DFT results

Within DFT (r2SCAN), CaYSn2 in Pmc2_1 is found to have a permittivity at 633 nm (ε1) of 7.9 and a permittivity at 633 nm (ε2) of 15.

Within DFT (r2SCAN), MnCuAu2 in I4/mmm is found to have a permittivity at 633 nm (ε1) of -7.1 and a permittivity at 633 nm (ε2) of 17.

Within DFT (r2SCAN), CaMgAg in C2/m is found to have a permittivity at 633 nm (ε1) of -15 and a permittivity at 633 nm (ε2) of 8.8.

Within DFT (r2SCAN), Zr3NbRu2 in P4/mmm is found to have a permittivity at 633 nm (ε1) of -2.3 and a permittivity at 633 nm (ε2) of 26.

Within DFT (r2SCAN), Nb14WSb in Cmmm is found to have a permittivity at 633 nm (ε1) of -6.0 and a permittivity at 633 nm (ε2) of 23.

Within DFT (r2SCAN), BaPt5Au7 in Imm2 is found to have a permittivity at 633 nm (ε1) of -4.9 and a permittivity at 633 nm (ε2) of 17.

Within r²SCAN+rVV10, Ba2LaIn2Sb4 in C2/m is found to have a permittivity at 633 nm (ε1) of 12 and a permittivity at 633 nm (ε2) of 9.7.

Within DFT (r2SCAN), RhIn2Sn in Cmcm is found to have a permittivity at 633 nm (ε1) of -2.5 and a permittivity at 633 nm (ε2) of 26.

Y3Ru2Rh in Cmmm was studied in DFT (r2SCAN), where its permittivity at 633 nm (ε1) equals -2.0 and its permittivity at 633 nm (ε2) equals 12.

Sr2AlGe in Amm2 was studied in DFT (r2SCAN), where its permittivity at 633 nm (ε1) equals 3.9 and its permittivity at 633 nm (ε2) equals 16.

Ti5C4N in R-3m was studied in DFT (r2SCAN), where its permittivity at 633 nm (ε1) equals 12 and its permittivity at 633 nm (ε2) equals 17.

Within DFT (r2SCAN), Fe4Co in I4/mmm is found to have a permittivity at 633 nm (ε1) of -1.7 and a permittivity at 633 nm (ε2) of 20.